First-principles data

We ran r2SCAN on r2SCAN+rVV10 geometries on a surface Hf atom (bonded to 6 O, and to Co of the adsorbate; 1.6 Å below the adsorbate-free surface's top heavy atom) beside intact adsorbed CoCp(CO)2 on OH-terminated m-HfO₂(1̄11) (terminal OH: 2.3 nm⁻², bridging OH: 2.3 nm⁻²) (coverage 0.76 per nm²) (remark: a bond of the surface opens) and found that its Bader atomic charge q(Hf) in the electronic ground state is 2.59 e.